DFT results

According to LDA on rescaled PBEsol geometries, the step along [010] on the Al-ended (100) surface of NiAl (space group Pm-3m) (unreconstructed, one layer high, from the vicinal (501) surface with terraces 14.3 Å wide, second lowest-energy edge termination in PBEsol at midway chemical potentials, whose least coordinated atom is Al with 6 neighbours, with 0.5 more Al atoms per period than the crystal and its terraces would have) (remark: the same calculation in r2SCAN+rVV10 missed its lab check; may include a rearrangement that the flat terrace's cell can't make) has a step formation energy per period (chemical potentials midway between the pure elements' limits) of 544 meV, a step formation energy per length (chemical potentials midway between the pure elements' limits) of 191.6 meV/Å, a step formation energy per period (Ni-rich, at pure Ni's chemical potential) of 898 meV and a step formation energy per period (Al-rich, at pure Al's chemical potential) of 189 meV. At the DFT-PBEsol level, the step along [1-10] on the (110) surface of MoSi2 (C11b structure, unreconstructed, one layer high, from the vicinal (1 1 -1) surface with terraces 7.8 Å wide, lowest-energy edge termination in PBEsol at midway chemical potentials, whose least coordinated atom is Si with 5 neighbours, with 1 more Si atom per period than the crystal and its terraces would have) (remark: the same calculation in r2SCAN+rVV10 missed its lab check; not converged with the slab's thickness or the k-mesh) shows a step formation energy per period (chemical potentials midway between the pure elements' limits) of 128 meV, a step formation energy per length (chemical potentials midway between the pure elements' limits) of 28.4 meV/Å, a step formation energy per period (Mo-rich, at pure Mo's chemical potential) of 581 meV and a step formation energy per period (Si-rich, at pure Si's chemical potential) of -324 meV. At the r2SCAN+rVV10 on rescaled PBEsol geometries level, the step along [3-31] on the (110) surface of WSi2 (C11b structure, unreconstructed, one layer high, from the vicinal (4 3 -3) surface with terraces 7.9 Å wide) (remark: this method missed its lab check) shows a step formation energy per period of 1057 meV and a step formation energy per length of 134.7 meV/Å. At the DFT-PBEsol level, the step along [1-10] on the (110) surface of Ta (space group Im-3m) (unreconstructed, one layer high, from the vicinal (3 3 -2) surface with terraces 4.9 Å wide) (remark: the same calculation in r2SCAN+rVV10 missed its lab check) shows a step formation energy per period of 921 meV and a step formation energy per length of 198.4 meV/Å. At the DFT-PBEsol level, the step along [1-10] on the (110) surface of Cu (space group Fm-3m) (unreconstructed, one layer high, from the vicinal (7 7 -1) surface with terraces 12.5 Å wide) (remark: the same calculation in r2SCAN+rVV10 missed its lab check; not converged with the slab's thickness or the k-mesh) shows a step formation energy per period of 5 meV and a step formation energy per length of 1.9 meV/Å. According to RPBE on rescaled PBEsol geometries, the step edge parallel to [011] between (100) terraces of Al (space group Fm-3m, no. 225) (vicinal model: unreconstructed (7 -1 1), single-height steps, terrace width = 9.9 Å) (remark: the same calculation in r2SCAN+rVV10 missed its lab check; not converged with the slab's thickness or the k-mesh) has a step formation energy per period of 86 meV and a step formation energy per length of 29.9 meV/Å. At the LDA on rescaled PBEsol geometries level, the open [1-100] step on the (0001) surface of Ru (space group P6_3/mmc, no. 194) (unreconstructed monolayer-high steps modeled by a (1 1 -2 14) vicinal slab with 9.4 Å terraces, mean value for the two steps that alternate) (remark: the same calculation in r2SCAN+rVV10 missed its lab check) shows a step formation energy per period of 1267 meV and a step formation energy per length of 273.4 meV/Å. At the r2SCAN+rVV10 on rescaled PBEsol geometries level, the step along [010] on the (100) surface of Ir (space group Fm-3m) (unreconstructed, one layer high, from the vicinal (501) surface with terraces 9.6 Å wide) (remark: this method missed its lab check) shows a step formation energy per period of 506 meV and a step formation energy per length of 131.6 meV/Å. According to r2SCAN+rVV10 on rescaled PBEsol geometries, the step along [1-11] on the (110) surface of RuAl (space group Pm-3m) (unreconstructed, one layer high, from the vicinal (6 5 -1) surface with terraces 13.4 Å wide) (remark: this method missed its lab check; run without spin, though a magnetic state lies lower) has a step formation energy per period of 869 meV and a step formation energy per length of 168.3 meV/Å. At the r2SCAN+rVV10 on rescaled PBEsol geometries level, the step edge parallel to [-111] between (211) terraces of Mo (space group Im-3m, no. 229) (vicinal model: unreconstructed (734), single-height steps, terrace width = 15.5 Å) (remark: this method missed its lab check) shows a step formation energy per period of 213 meV and a step formation energy per length of 78.1 meV/Å. According to LDA on rescaled PBEsol geometries, the close-packed step with a square microfacet (A-step) on the N termination of the (111) surface of TiN (space group Fm-3m, no. 225) (single-height unreconstructed steps separated by 4.3 Å terraces on (113), edge termination ranked second in stability by PBEsol at the centre of the chemical potential window, lowest coordination number 3 on Ti, 1.3 N atoms missing per period with respect to bulk and terraces) (remark: the same calculation in r2SCAN+rVV10 missed its lab check; the unreconstructed terrace may be unstable against steps) has a step formation energy per period (chemical potentials midway between the pure elements' limits) of -370 meV, a step formation energy per length (chemical potentials midway between the pure elements' limits) of -125.1 meV/Å, a step formation energy per period (Ti-rich, at pure Ti's chemical potential) of -3274 meV and a step formation energy per period (N-rich, at pure N's chemical potential) of 2534 meV. According to RPBE on rescaled PBEsol geometries, the open [11-2] step on the (111) surface of Rh (space group Fm-3m, no. 225) (vicinal model: unreconstructed (354), single-height steps, terrace width = 10.7 Å) (remark: the same calculation in r2SCAN+rVV10 missed its lab check) has a step formation energy per period of 847 meV and a step formation energy per length of 179.7 meV/Å. At the DFT-PBEsol level, the close-packed A-step edge (square microfacet) on the (111) face of NiSi2 (CaF2 type, unreconstructed, intact Si-Ni-Si terrace layer, step height 1 layer, vicinal plane (335), terrace width 12.1 Å, 3rd lowest-energy edge (PBEsol, midpoint μ), min. CN = 4 at Ni, ΔN_Si = −1 per period vs. bulk + terraces) (remark: the same calculation in r2SCAN+rVV10 missed its lab check) shows a step formation energy per period (chemical potentials midway between the pure elements' limits) of 1048 meV, a step formation energy per length (chemical potentials midway between the pure elements' limits) of 274.8 meV/Å, a step formation energy per period (Ni-rich, at pure Ni's chemical potential) of 710 meV and a step formation energy per period (Si-rich, at pure Si's chemical potential) of 1386 meV. According to r2SCAN+rVV10 on rescaled PBEsol geometries, the close-packed A-step edge (square microfacet) on the (111) face of Pt (space group Fm-3m, no. 225) (vicinal model: unreconstructed (557), single-height steps, terrace width = 13.6 Å) (remark: this method missed its lab check; run without spin, though a magnetic state lies lower) has a step formation energy per period of 350 meV and a step formation energy per length of 125.7 meV/Å. According to LDA on rescaled PBEsol geometries, the open [11-2] step on the (111) surface of CoSi2 (fluorite phase, monolayer step from vicinal (375), unreconstructed 9.4 Å terraces topped by an intact Si-Co-Si triple layer, PBEsol-preferred edge termination at the middle of the chemical potential range, its most undercoordinated atom Si with 5 neighbors, 1 extra Si per repeat unit beyond bulk and terraces) (remark: the same calculation in r2SCAN+rVV10 missed its lab check) has a step formation energy per period (chemical potentials midway between the pure elements' limits) of 1406 meV, a step formation energy per length (chemical potentials midway between the pure elements' limits) of 217.1 meV/Å, a step formation energy per period (Co-rich, at pure Co's chemical potential) of 1867 meV and a step formation energy per period (Si-rich, at pure Si's chemical potential) of 944 meV. According to r2SCAN+rVV10 on rescaled PBEsol geometries, the step edge parallel to [1-11] between (110) terraces of W (space group Im-3m, no. 229) (vicinal model: unreconstructed (3 2 -1), single-height steps, terrace width = 6.4 Å) (remark: this method missed its lab check) has a step formation energy per period of 595 meV and a step formation energy per length of 216.7 meV/Å.